DFT results

r2SCAN+D3(BJ) gives TaWSSe₃ (space group Cm) a near-Fermi-level density of states (DOS, window half-width ≈ 0.4 eV) of 0.324 states/eV per atom.
DFT (PBEsol) predicts that Mg substituting for In (site 1 of 5) in Ba2AgIn7 (space group C222) (1 in 21) has a substitution energy E_sub of 0.11 eV.
HSE06 hybrid DFT predicts that a neutral Ca-on-La antisite in CaLaTi2O6 (space group R32) (40-atom cell) has a near-Fermi-level density of states (DOS, window half-width ≈ 0.4 eV) of 0.211 states/eV per atom.
r2SCAN meta-GGA predicts that AgInSeSO₈ (space group Cm) (remark: doubtful) has a hole effective mass mh* harmonically averaged over directions of 4.497 m_0.